DFT results

formula & case & method & result \\
\hline
Hf(CH₃O)₄ + AlH₃ → HfH(CH₃O)₃ + AlH₂(CH₃O) (gas-phase ligand exchange) & - & ωB97X-D3(BJ) & length of the newly formed Hf–H bond in the first product 1.87 angstrom; Mayer bond order (MBO) of the newly formed Hf–H bond in the first product 0.95; first product's Hirshfeld charge on hafnium 0.79 e; newly formed Al–O bond distance in product 2 1.69 angstrom; second-product Mayer bond order for the newly created Al–O bond 1.17; Hirshfeld (stockholder) charge on the second product's Al atom 0.56 e \\
gaseous HfH3(SH)⁻ & doublet, anion of: trihydrido(sulfanyl)hafnium & ωB97X-D3(BJ) & distance from the hafnium centre to a ligand hydrogen atom 1.927 angstrom; interatomic distance d(Hf-S) 2.477 angstrom; smallest hydrogen–hafnium–hydrogen angle 100 °; θ_max(H–Hf–H) 122 °; smallest H–Hf–S bond angle 105 °; maximum H–Hf–S valence angle 128 ° \\